formula, symmetry, case, functional, remark, result
4H-SiC, "P63mc, no. 186", "Sc_Si–Be_Si complex, 4H polytype, charge -2, spin 1/2, on the hexagonal site of Si and the quasi-cubic site of Si, about Cs symmetry, nucleus: Si with 4 C at 1.86 to 1.89 Å, 4.5 Å from the atom with the most spin, mean of 2 alike", HSE06, -, local spin population from Voronoi analysis 0.008 electrons; atomic s spin population ρs (PAW sphere) 0.001 electrons; atomic p spin population ρp (PAW sphere) 0.004 electrons; atomic d spin population ρd (PAW sphere) 0.001 electrons
Si, -, "Sn_Si–Se_Si complex, charge +1, spin 1/2, about C3v symmetry, nucleus: Si with 3 Si at 2.34 Å and 1 Se at 2.51 Å, with the most spin, mean of 3 alike", r2SCAN on HSE06 geometries, probably depends on the cell's size, local spin population from Voronoi analysis 0.128 electrons
ferroelectric orthorhombic HfO2, -, "V_O–Al_Hf complex, charge +2, spin 1/2, on the O site with 4 Hf at a mean 2.18 Å, about C1 symmetry, nucleus: Hf with 7 O at 2.05 to 2.28 Å, 3.7 Å from the atom with the most spin", HSE06, the electron may be partly the host's own, local spin population from Voronoi analysis -0.001 electrons; atomic d spin population ρd (PAW sphere) -0.001 electrons
zinc-blende GaAs, F-43m, "Be on Ga's site next to a vacancy of As, charge -1, spin 1/2, about Cs symmetry, nucleus: Ga with 3 As at 2.51 to 2.64 Å and 1 Ga at 2.85 Å, 3.55 Å from the atom with the most spin, mean of 2 alike", DD-PBE0 on HSE06 geometries, this charge is never the stable one, local spin population from Voronoi analysis 0.044 electrons
HfZrO4, Pc, "C on O's site next to Sc on Hf's site, polar orthorhombic phase, Hf and Zr in alternate (001) planes, charge 0, spin 1/2, on the O site with 2 Hf and 1 Zr at a mean 2.11 Å, about C1 symmetry, nucleus: Sc with 6 O at 2.03 to 2.28 Å and 1 C at 2.26 Å, part of the defect, 2.26 Å from the atom with the most spin", DD-PBE0 on HSE06 geometries, this charge is never the stable one, local spin population from Voronoi analysis 0.008 electrons